Within r²SCAN, Ga2InP2As (Pmm2) is found to have an atomic volume of 22.8 Å3/atom.